1. (0 0 1) CeErS3 surface [P2_1/m], S termination above Ce and, on the other side, S termination above S and Ce: r2SCAN average surface energy of the two slab faces 0.85 J/m², azimuthally averaged mean surface stress (tensile > 0) 1.0 N/m
2. C34H18O20Sr5 [P-1], neutral vacancy on the O sublattice, under O-rich conditions, 2i site with fractional coordinates 0.27, 0.04, 0.85: r2SCAN+rVV10 formation energy before geometry optimization 5.25 eV, net magnetic moment change Δμ 0.0 μ_B